First-principles data

| Formula | Space group | Method | Remark | K0 [GPa] |
|---|---|---|---|---|
| Ba8Mg2InSn | I4/mmm, no. 139 | PET-MAD-S 1.6 (machine-learned potential) | - | 12 |
| Nb2Pt | I4/mcm, no. 140 | MACE-MPA-0 (machine-learned potential) | - | 216 |
| Zn2GeSi2O8 | C2/m, no. 12 | rigid-ion Morse (force field) | doubtful: it relaxed to a cell whose proportions differ from the given one's by over 8% | 143 |
| Mg6IrZn | I4/mmm, no. 139 | HSE12s | - | 57 |
| La3CrO | Pm-3m | MACE-MPA-0 (machine-learned potential) | - | 49 |
| Pd2Cu2Ag3 | Cm, no. 8 | EAM (force field) | - | 137 |
| Ti5Pd | P2/m, no. 10 | PBEsol | - | 133 |
| CaPt3Al2 | P6/mmm, no. 191 | SevenNet-0 (machine-learned potential) | - | 137 |